Formula  Symmetry  System  Theory  Remark  Result  experiment
tetragonal Cd2 Cs1 O8 Ti2 Tl3  P4̄  -  HSE06  -  density ρ 6.524 g/cm^3; average distance from each atom to its closest neighbor 2.121 angstrom; a-axis lattice constant 5.972 angstrom; unit cell dimension c 8.527 angstrom; avg. distance from Cs to its 4 NNs 2.988 angstrom; avg. distance from Tl to its 4 NNs 2.825 angstrom  -
Co1 Nb1 Ru1  -  film with its surfaces parallel to the (112̄0) planes, about 8 Å thick, with Cu for the outermost Co  rev-vdW-DF2  -  N(E) within ~0.2 eV of EF 0.866 states/eV per atom  -
NbIr4Al5  P4/mmm  (101) surface, 8.7 Å film  r²SCAN+SOC  -  N(E) within ~0.2 eV of EF 0.392 states/eV per atom  -
monoclinic Co3 Ni1 Ti8  C2/m  -  MACE-MPA-0 (machine-learned potential)  -  vt (polycrystal) 2.863 km s⁻¹; Debye temperature (elastic) 393.5 K  -
tetragonal As1 Pt5 Zr1  P4/mmm  substitutional tin impurity at the arsenic site, 1 in 4  r²SCAN+D3(BJ)  -  N(E) within ~0.4 eV of EF 0.382 states/eV per atom  -
tetragonal Ag3 Au4 Pd1  I4/mmm  (100) face, 6.1 Å film  PBEsol  -  computed E_gap 0.0 eV  -
trigonal Ag1 Se2 Y1  P3̄m1  (112̄0) face, 4.0 Å film  HISS  doubtful: it includes the strain energy of another functional's geometry  surface energy γ 0.4 J/m²  -
orthorhombic Ag1 Ca4 Cu1 N2  Amm2  -  N12  doubtful: it includes the strain energy of another functional's geometry  enthalpy of formation -0.4 eV atom⁻¹  -
Hf5S8  R-3m  -  vdW-DF-C09  -  N(E) within ~0.4 eV of EF 0.320 states/eV per atom  -
orthorhombic B3 Ta1 V1  Cmcm  neutral vanadium vacancy, 50-atom cell, from the pure elements  PBEsol  -  formation energy 3.8 eV  -
pyrochlore Ca₂Nb₂O₇  -  -  PBE0  -  computed widest DOS gap near the Fermi level EF 3.794 eV; computed occupied-unoccupied gap 3.794 eV  Ca2Nb2O7 (phase not stated): band gap = 4.3 eV (powder)
rhombohedral Cd2 S1 Te1  R3m  (112̄0) face, 8.7 Å film  LAK  -  computed E_gap 1.9 eV  -
rhombohedral K1 Rh1 Se2  R3̄m  -  PET-MAD-S 1.6 (machine-learned potential)  -  volume 23 Å^3/atom  -
orthorhombic Ni2 Sc2 Zn1  Immm  (010) face, 10.2 Å film  mBEEF  -  N(E) within ~0.2 eV of EF 0.795 states/eV per atom  -
cubic B1 C4 Cu1 N4  P4̄3m  substitutional selenium impurity at the nitrogen site, 1 in 16  LDA  -  computed widest DOS gap near the Fermi level EF 1.800 eV; computed occupied-unoccupied gap 0.000 eV  -
ferroelectric LiNbO₃  -  substitutional tellurium impurity at the niobium site, 25% Te  TM  doubtful  net magnetic moment of the simulation cell (spin only) 0.438 Bohr magnetons; highest spin moment of any atom 0.085 Bohr magnetons  -
Ti2Co2In  P4/mbm  -  PBEsol  -  wavenumber of the lowest-lying optical phonon at the Brillouin zone centre (negative if imaginary) 93.73 cm-1  -
monoclinic As5 Sc6 Se1  C2/m  -  HSE06  -  N(E) within ~0.4 eV of EF 0.166 states/eV per atom  -
CrPO5  -  N substituting for P in a sheet, 1 in 4  mBEEF  -  net magnetic moment of the simulation cell (spin only) 4 Bohr magnetons; highest spin moment of any atom 1.152 Bohr magnetons  -
rhombohedral Au1 Fe1 Pt2  R3̄m  (112̄0) face, 4.1 Å film  r²SCAN+rVV10  -  work function 4.9 eV  -
orthorhombic Au1 Pd8 Sn2  Immm  (001) face, 17.9 Å film  HSE06  -  N(E) within ~0.2 eV of EF 0.299 states/eV per atom  -
cubic Mg4 O16 S3 Te1  P4̄3m  -  r2SCAN  -  average electron effective mass 1.82 m_0  -
orthorhombic Ga1 Ti2  Cmcm  -  r2SCAN  -  N(E) within ~0.4 eV of EF 0.938 states/eV per atom  -
tetragonal Ca2 Pd3 Sb4  I4/mmm  neutral antimony vacancy (next to 2 Pd), 36-atom cell  r²SCAN+SOC  -  N(E) within ~0.4 eV of EF 0.399 states/eV per atom  -